Simulation summary

[r²SCAN] Au2Ba3Ca2 (space group C2/m, No. 12): nearest neighbours (Ca–Au) = 3.01 Å, nearest neighbours (Ba–Au) = 3.38 Å